Computed values

| crystal | symmetry | theory | energy of formation [eV/atom] |
|---|---|---|---|
| ScLaInSn | F-43m, no. 216 | DFT (r2SCAN) | -0.56 |
| BaCaBiBr | R-3m, no. 166 | DFT-PBEsol | -1.49 |
| SrGaTaO5 | C2/c, no. 15 | DFT-PBEsol | -2.75 |
| SnPb2S2I2 | C2/m, no. 12 | r2SCAN+SOC | -0.62 |